DFT results

the transition state of the gas-phase oxidative addition Ir(CH2CHCH2)(CO)2 + H2O → IrH(CH2CHCH2)(OH)(CO)2 (singlet path) was studied in ωB97X-D3(BJ), where its r(O–H) for the bond being broken equals 1.42 Å, its Mayer bond order of the breaking O–H bond equals 0.33, its interatomic distance R(Ir-O) of the incipient bond equals 2.19 Å, its Mayer bond order of the incipient Ir···O bond equals 0.47, its interatomic distance R(Ir-H) of the incipient bond equals 1.64 Å and its Mayer bond order of the incipient Ir···H bond equals 0.60.